perovskite SrTiO3:Mg,W (1 Mg_Ti + 1 W_Ti per 4 f.u.), lowest arrangement found, stress-free, space group P-1, pseudocubic axes a ≤ b ≤ c, single domain at 0 K and fixed strain by r2SCAN+rVV10 with PBEsol's Born charges and ε∞ (remark: this method missed its lab check; functionals disagree over twofold along one direction; its symmetry isn't settled; omits the quantum motion that keeps real SrTiO3 non-polar) => smallest principal value of the zero-frequency dielectric tensor 129, middle principal value of the diagonalised static permittivity tensor 167, static dielectric constant εs (largest principal component) 174
rutile TiO2/SnO2 (101) superlattice, cation planes per layer: 2/1, stress-free, SG P21/c, axes: ideal rutile, single domain, const. strain, T = 0 K by r2SCAN+rVV10 with PBEsol's Born charges and ε∞ (remark: this method missed its lab check; the rutile cell can't hold a distortion that may lower it; undoped rutile TiO2 comes out much too soft) => smallest principal value of the zero-frequency dielectric tensor 30.6, middle principal value of the diagonalised static permittivity tensor 39.7, static dielectric constant εs (largest principal component) 51.8